{"formula": "TaNbWAl₉", "sg": "#42", "case": "neutral W antisite on the Al site (next to 8 Al, 2 Nb and 2 Ta), 36-atom host supercell", "xc": "rev-vdW-DF2", "density of states within about 0.4 eV of the Fermi level [states/eV per atom]": 0.365}
{"formula": "Ca₃Rh₈In", "sg": "#8", "xc": "DFT (r2SCAN)", "density of states within about 0.4 eV of the Fermi level [states/eV per atom]": 0.948}
{"formula": "LaScAu₄In₂", "sg": "#166", "case": "Ag incorporated on the Au sublattice (14-fold site), 1 of 16 replaced", "xc": "DFT (PBEsol)", "density of states within about 0.4 eV of the Fermi level [states/eV per atom]": 0.444}
{"formula": "Hf₄N₅", "sg": "#87", "xc": "GAM", "density of states within about 0.4 eV of the Fermi level [states/eV per atom]": 0.189}
{"formula": "TiMn₂Al", "sg": "#225", "case": "neutral Ti antisite on the Al site, 32-atom host supercell", "xc": "r2SCAN+rVV10", "remark": "doubtful", "density of states within about 0.4 eV of the Fermi level [states/eV per atom]": 0.595, "spin polarisation near the Fermi level [%]": -41.97, "net spin moment of the cell [μB]": 23.61, "largest spin moment on one atom [μB]": 2.260}
{"formula": "Hf₂ZrN", "sg": "#52", "case": "neutral Zr self-interstitial, 32-atom host supercell", "xc": "optB88-vdW", "density of states within about 0.4 eV of the Fermi level [states/eV per atom]": 0.640}
{"formula": "Hf3Zr3NiSb2", "sg": "P31m", "case": "neutral H interstitial, 27-atom cell", "xc": "SOGGA", "density of states within about 0.4 eV of the Fermi level [states/eV per atom]": 0.681}
{"formula": "Ca5InSi2", "sg": "Fmmm", "xc": "r2SCAN+SOC", "density of states within about 0.4 eV of the Fermi level [states/eV per atom]": 0.561}